Computed values

Task: estimate the r2SCAN+rVV10 result for one HF molecule in bond-switch-generated a-SiO<sub>2</sub> of normal density (at one cell's bottleneck, in a ring of 8 Si and 8 O atoms, centred 2.02 Å from the nearest atom of the undisturbed glass, closest contact H to O 1.50 Å, at the transition state) (remark: the glass is a bond-switching model).
Answer: net Bader charge on the molecule -0.05 e, bond length of the molecule 0.955 Å, greatest distance moved by any atom of the glass 0.48 Å and host strain energy 0.39 eV